compound	symmetry	functional	result
zinc-blende beryllium selenide	F-43m, No. 216	MPB, on r²SCAN with the gap of HSE06	shortest wavelength with anomalous dispersion in a waveguide 569 nm
PbZrO4	I4_1/a, No. 88	DD-r²SCANH with spin-orbit coupling	calculated bandgap 3.39 eV
Sb3AsTe2	C2/c, No. 15	r²SCAN+rVV10	volume 28.6 Å3/atom
Mn2Pt5Ge	Pbam, No. 55	r²SCAN+rVV10	enthalpy of formation -0.59 eV per atom
BaAu2Cd3	P6/mmm	r²SCAN	volume 24.7 Å3/atom
Fe2PdAl2B2	Cmmm	r²SCAN	bulk modulus 200 GPa
HgC4F6 (01-1) surface	P-1, No. 2	r²SCAN+rVV10	E_surf 0.20 J m-2
Cu2SiSeS2	Imm2, No. 44	B3LYP	enthalpy of formation -0.54 eV per atom